Simulation summary

An F atom (in F6Mo; bonded to Mo; one of 3 alike) of reacted MoF6 (turned into F6MoO (with O from the slab, on Zn)) on hydroxylated wurtzite ZnO(10-10), with 3.0 terminal OH, 3.0 bridging OH and 3.0 H2O per nm² (coverage 0.75 per nm²) was studied in PBEsol ΔSCF on r²SCAN+rVV10 geometries (remark: not checked against measurements; other products may be lower), where its F 1s core-electron binding energy shift (ΔCEBE) relative to F bound to Mo in an isolated MoF6 molecule equals -3.94 eV. Within r²SCAN with semicore states, an O atom (bonded to 4 Zn at 1.94 to 2.16 Å) in amorphous ternary oxide containing gallium and zinc in a mole ratio of 1 to 5 (melt-quench model no. 3, without defects) (remark: such values missed their lab check; a learned potential made the glass) is found to have a NQCC C_Q for ¹⁷O of 2.04 MHz. Within CCSD(T)//ωB97X-D3(BJ), the gas-phase ligand exchange Ga(C2H5)2(CH3) + Al(CH3)3 → Ga(C2H5)(CH3)2 + Al(C2H5)(CH3)2 (remark: not checked against measurements) is found to have a 298 K reaction enthalpy of 4.4 kJ/mol. Within PBEsol on HSE06 geometries, a substitutional Cd atom (Cd_C) in diamond (C) (charge state -1, total spin 1/2, approximate point group C3v) (remark: a mean over unlike nuclei or directions) is found to have a summed spin population Σρ(C) of 0.88 electrons and a summed spin population Σρ(Cd) of 0.12 electrons. Within r2SCAN meta-GGA, an O atom (bonded to 3 Ga; 2.93 Å from the defect) at an O vacancy (charge +2; the missing O was bonded to 3 Ga; nearest metals Ga at 1.9 Å, Ga at 2.2 Å, Ga at 2.3 Å, Ga at 3.0 Å and Ga at 3.5 Å) in amorphous Ga-Zn oxide (Ga:Zn = 5:1) (remark: not checked against measurements; a learned potential made the glass; without the cell's charged background, about 0.2 eV higher per unit of positive charge; with the core hole its sign may differ) is found to have a ΔE_B(O 1s, initial state) with respect to the pristine-film O average of 0.04 eV and a ΔE_B(O 1s, initial state) with respect to the same site in the defect-free cell of -0.06 eV. The etch step (*Ge)SiH(OH)2 + HF(g) + H2O(g) → *GeH + H2O(g) + SiHF(OH)2(g) (HF breaking the last Si-Ge back bond, with H2O as the proton's relay) on Ge(111) with a monolayer of H (one on each outermost Ge atom) (supercell cross-section 1.25 nm²) was studied in rev-vdW-DF2//r²SCAN+rVV10 (remark: not checked against measurements), where its ΔE_ads of the co-adsorbed reactant pair (negative if favorable) equals -1.09 eV, its overall reaction energy (isolated reactants to isolated products) equals -1.08 eV, its reaction energy from separated reactants to adsorbed products equals -1.70 eV and its total desorption energy of the two gaseous products equals 0.62 eV. Within r²SCAN on r²SCAN+rVV10 geometries, a surface Ta atom (bonded to 5 N, and to Si of the adsorbate; 0.6 Å below the adsorbate-free surface's top heavy atom) beside intact adsorbed Si2Cl6 on adsorbate-free cubic-phase TaN(100) with structural distortion (coverage = 0.65/nm2) (remark: the thin slab distorts; the surface is metastable, as it has a lower form; partly dissociated, with a bond stretched by over 18%) is found to have a Bader charge on Ta in the ground state of 1.71 e and a q_Bader(Ta) with the core hole (hole charge included) of 1.19 e. Within HSE06 hybrid DFT, S on N's site with added H near the interface of Si3N4 on the polar faces of GaN (at a depth of 3.9 Å in GaN, measured from interface 1 between its Ga face (0001) and Si3N4) (remark: one site in one model; shallow levels aren't counted) is found to have a most stable defect charge state with the Fermi energy at the valence-band maximum of GaN of 2 e and a charge state with the lowest formation energy for E_F at the CBM of GaN of 0.00 e. An H atom (neighbours Zn at 1.64 Å (which has 3 O), Zn at 1.90 Å (4 O); nearest O at 2.78 and 2.83 Å; H at 1.88 Å) at two interstitial H from a split H2 (charge 0; as one H on metal and a hydroxyl; the metals nearest to either H are Zn at 1.6 Å, Zn at 1.9 Å, Ga at 2.3 Å, Zn at 2.5 Å and In at 2.7 Å) in amorphous 3:1:2 indium-gallium-zinc oxide was studied in r2SCAN meta-GGA (remark: such values missed their lab check, which had only other elements; a learned potential made the glass; includes a lasting rearrangement of the glass), where its nuclear quadrupole coupling constant C_Q of ²H equals 0.050 MHz and its EFG asymmetry parameter η equals 0.48. Mo-site Mg in free-standing 2H-MoSe2 single layer was studied in HSE06 hybrid DFT (remark: a charge is only barely stable; such values missed their lab check), where its charge-state transition level (+1/0) referenced to the VBM equals 0.07 eV, its charge-state transition level (+1/0) under the CBM equals 1.90 eV and its CTL (+1/0) w.r.t. vacuum equals -5.65 eV. A Zr–Si defect pair (Zr_La–Si_La) in hexagonal La2O3 (charge +1, spin 1/2, about Cs symmetry, nucleus: La with 7 O at 2.37 to 2.72 Å, 5.76 Å from the atom with the most spin, mean of 2 alike) was studied in PBEsol on HSE06 geometries (remark: hardly checked against measurements for such a metal; this charge is never the stable one; the isotropic part lacks core polarization), where its ¹³⁹La Fermi contact hyperfine coupling equals 10.5 MHz and its anisotropic HF constant b of ¹³⁹La (defined by A∥ = a + 2b) equals 0.27 MHz. A H–F defect pair (H_i–F_O) in zircon-type HfO4Si (charge -1, spin 1/2, about C1 symmetry, nucleus: Hf with 7 O at 2.16 to 2.34 Å and 1 F at 2.26 Å, with the most spin) was studied in HSE06 hybrid DFT (remark: hardly checked against measurements for such a metal; this charge is never the stable one; the orbital term is left out, and may be large; the isotropic part lacks core polarization), where its ¹⁷⁷Hf HFC principal value A_ii (lowest in magnitude) equals -7.63 MHz, its hafnium-177 hyperfine interaction tensor eigenvalue with the middle absolute value equals -26.9 MHz and its principal component of A(¹⁷⁷Hf) with the largest absolute value equals -61.7 MHz. One extra Sn atom in MoN (#62) (kick-out configuration on an Mo site) was studied in r2SCAN meta-GGA, where its net Bader charge of tin equals 1.50 e, its Sn site moment, m(Sn) equals 0 μB, its Ω_rel equals 29.7 Å^3, its minimum Sn-N distance equals 2.20 Å and its minimum Sn-Mo distance equals 2.76 Å. The reaction CH3* + H* → CH4(g) (recombinative desorption) at the two atoms of the upper terrace's last dimer (Si-CH3 and Si-H) on otherwise clean Si(001)-(2×1) with rebonded SB step edges (periodic surface cell, 4.73 nm²) was studied in RPBE//r²SCAN+rVV10 (remark: not checked against measurements; other bonds change too; the steps were kept buckled, though a level form with spins is lower in some methods), where its overall reaction energy, products separated equals 1.26 eV. a substrate-free film of 7 cation planes cut parallel to (100) from a halite-type MgO crystal (Fm-3m) (3×3 cell with bare faces: 1 Ba substituted for Mg, 79 Å² cell, dopant layer = 2nd cation layer from the surface) was studied in r²SCAN on r²SCAN+rVV10 geometries (remark: the same calculation in r2SCAN+rVV10 missed its lab check), where its segregation energy of Ba from the film's middle, negative if favorable equals -0.483 eV per Ba. the aqueous-phase hydrolysis of the Al-Sb linkage by H3O⁺ in the AlCl2(H2O)-SbH2 cluster representing AlSb (3 additional explicit water molecules, 1 M etchant, hydrolysis) was studied in LC-ωPBE-D3(BJ)/SMD//B3LYP-D4 (remark: this method missed its lab check; the change with temperature is unreliable; the metal has fewer neighbors than in many solids, so may react far more easily than its film; the metal may hold too few waters; ωB97M-V's barriers on metals are below measured ones), where its per-bond log10 TST rate (rate in s⁻¹) for 1 M etchant at T = 80 °C equals 5.9 and its per-bond log10 TST rate (rate in s⁻¹) for 1 M etchant at T = 160 °C equals 5.4. A C atom (bonded to 2 H and 2 C; one of 2 alike) of intact adsorbed (benzene)(1,3-cyclohexadiene)ruthenium on Ru(0001), with a quarter layer of O in hcp hollows (2×2) (coverage 0.99 per nm²) was studied in r²SCAN on r²SCAN+rVV10 geometries (remark: partly dissociated, with a bond stretched by over 18%; at best metastable, as a reacted form is lower), where its Bader charge on C in the ground state equals 0.03 e and its core-hole-induced increase in the adsorbate's Bader electron count (overestimates CT) equals 0.70. An O–Nb defect pair (O_i–Nb_Hf) in baddeleyite-type HfO2 (charge 0, spin 1/2, about C1 symmetry, nucleus: Hf with 8 O at 2.06 to 2.34 Å, 2.11 Å from the atom with the most spin) was studied in HSE06 hybrid DFT (remark: this charge is never the stable one), where its spin density integrated over the atom's Voronoi cell equals -0.015 electrons, its s-orbital spin population in the atom's PAW sphere equals -0.001 electrons, its p-orbital spin population in the atom's PAW sphere equals -0.001 electrons and its d-projected spin magnetization within the atom's PAW sphere equals -0.015 electrons. An ordered monolayer of the alcohol C8H18O (R-OH → RO* + H*, R = octyl, H* on a surface anion) on pristine MgO(100) (areal density 4.55 nm⁻², 2-molecule supercell) was studied in r²SCAN+rVV10 on rev-vdW-DF2 geometries (remark: not checked against measurements; protons moved, so the layer isn't quite the equation's product), where its ΔE_rxn per molecule (vs uncoated surface + gas, negative if favourable) equals -1.47 eV. Mo(HBr)NBr2* → MoNBr2* + HBr* on the Mo/N-terminated β-Mo2N(001) surface was studied in harmonic transition-state theory on optB88-vdW//rev-vdW-DF2 (remark: the same calculation in rev-vdW-DF2 missed its lab check on barriers; the saddle has no imaginary mode on a rigid slab), where its common logarithm of the rate constant of the back reaction in s⁻¹ per site, at 300 °C and unit coverages equals 11.4. Within HSE06 on r²SCAN+rVV10 geometries, m-phase ZrO2 (P21/c) containing lanthanum at 3.12% and vanadium at 3.12% of all cations (stress-free, Zr30LaVO64 SQS supercell, one configuration) (remark: not checked against measurements) is found to have a highest occupied level relative to that of the polar Pca2_1 phase, aligned at the anions of 0.00 eV and a CBO with respect to the polar Pca21 phase, aligned at the anions of -0.01 eV. An O atom (bonded to 1 In and 2 Ga; 2.94 Å from the defect) at interstitial H (charge -1; as H on metal; nearest metals In at 1.8 Å, In at 2.3 Å, Ga at 2.4 Å, Ga at 2.7 Å and Ga at 3.1 Å) in amorphous In-Ga-Zn oxide (In:Ga:Zn = 1:3:2) was studied in r2SCAN meta-GGA (remark: not checked against measurements; a learned potential made the glass; usually not the lowest form at this charge; includes a lasting rearrangement of the glass; without the cell's charged background, about 0.2 eV higher per unit of positive charge; with the core hole its sign may differ), where its ΔE_B(O 1s, initial state) with respect to the pristine-film O average equals 0.18 eV and its ΔE_B(O 1s, initial state) with respect to the same site in the defect-free cell equals -0.14 eV. The band of the O-H stretch of hydrogen-bonded OH bonded to Si (the higher in wavenumber of 2 such; one mode per cell) at the reacting site after the step Hf-O-H* + ZnEt2 → Hf-O-ZnEt* + C2H6 (earlier: HfCl4 binds at O-H and loses Cl as HCl, then H2O replaces the grafted group's Cl with OH, releasing HCl (three times)) on hydroxylated (101) face of α-cristobalite SiO2 with 4.9 OH nm⁻² present as single silanols (supercell cross-section 1.6 nm²) was studied in r²SCAN+rVV10 (remark: not checked against measurements; the product may have lower forms), where its per-cell infrared absorption intensity for light polarized normal to the surface equals 140 km/mol. Si-C cleavage by F⁻(aq) in SiF3-C(SiH3)3 (cluster model for SiC or SiCO) (3 additional explicit H₂O, etchant at 1 mol L⁻¹, associative reaction path) was studied in LC-ωPBE-D3(BJ)/SMD//B3LYP-D4 (remark: this method missed its lab check; the change with temperature is unreliable; rough, as its top isn't a saddle), where its per-bond log10 TST rate (rate in s⁻¹) for 1 M etchant at T = 80 °C equals -3.0. Within r²SCAN+rVV10, lanthanum-substituted HfO2 in the polar oIII phase (Pca2_1, 12.5 cat.% dopant aggregated on neighboring cation sites, compensated by V_O on 3.12% of the O sublattice) (zero stress, Hf28La4O62 supercell, lowest-energy unconstrained polarization switching path found for 32 formula units) (remark: not checked against measurements; the polar phase is strongly distorted) is found to have a transition-state energy for polarization switching, relative to the initial polar state of 7.6 meV per formula unit. Within DD-PBE0 on r²SCAN geometries, interstitial Ti in amorphous Ga2O3 (charge +4, Fermi level at the gap centre, ⟨lowest-energy site⟩ averaged over the simulation cells) (remark: not checked against measurements; a learned potential made the glass) is found to have a solution energy (atomic Ti reference) of -12.03 eV. the gas-phase reaction MoO2(acac)2 + H2 → MoO2H(acac) + Hacac (acac: acetylacetonato) was studied in ωB97M-V//PBE0-D3(BJ) (remark: not checked against measurements), where its G(products) − G(reactants) at 700 K and 1 bar equals 44 kJ/mol. Within PBEsol ΔSCF on r²SCAN+rVV10 geometries, a C atom (bonded to 3 H and In; C-In 2.21 Å; one of 2 alike) of intact adsorbed InMe3 on β-Si3N4(10-10) termination carrying 4.5 NH2 + 4.5 NH per nm² (coverage = 0.76/nm2) (remark: its lab check passed, but had no case like this) is found to have a C 1s core-level binding energy (CLBE, from the surface's pre-adsorption vacuum level, aligned to one measured peak) of 287.74 eV. an O vacancy with 2 N in place of 2 O beside it near the interface of amorphous HfO2 on amorphous InGaZn4O7 (0.6 Å into the amorphous InGaZn4O7 from interface 1) was studied in HISS (remark: one site in one model; a nearby site is lower; a lower state of another sort isn't counted; includes a wider rearrangement of the stack; a lower structure may be missing; the defect moves or rebonds away from this site; an unsure charge correction; not checked against measurements), where its reaction energy for passivation with N2 and O2 molecules as sources and sinks of atoms (negative if exothermic), E_F at mid-gap of amorphous InGaZn4O7 equals 4.98 eV. Within LAK on r²SCAN geometries, a Zn atom (bonded to 4 O; 2.00 Å from the defect) at an O vacancy (charge +2; the missing O was bonded to 2 In and 2 Zn; nearest metals In at 1.8 Å, Zn at 2.0 Å, Zn at 2.3 Å, In at 3.0 Å and Ga at 3.3 Å) in amorphous 2:3:1 indium-gallium-zinc oxide (remark: such values missed their lab check; a learned potential made the glass) is found to have a ⁶⁷Zn quadrupolar coupling constant C_Q of 33.2 MHz. Within DD-RSH-CAM, Al-site Pd (Pd_Al) in Al4AsSb3 (#215) (chemically ordered alloy) (remark: spin-orbit coupling matters here, and is left out; less sure for a partly filled d or f shell; a charge may not be stable) is found to have a charge-state transition level (-1/-2) referenced to the VBM of 1.30 eV and a charge-state transition level (-1/-2) under the CBM of 0.17 eV. Within RPBE, Cu diffusion along the Σ13 (510)[001] symmetric tilt grain boundary in fcc Al (remark: the same calculation in r2SCAN missed its lab check) is found to have a vacancy-mediated migration barrier of substitutional Cu on Al sites along [001], as an Cu–vacancy pair of 0.67 eV, a vacancy-mediated migration barrier of substitutional Cu on Al sites along [1-50], as an Cu–vacancy pair of 1.16 eV and an E_m^[001] (Cu interstitial/interstitialcy) of 0.26 eV.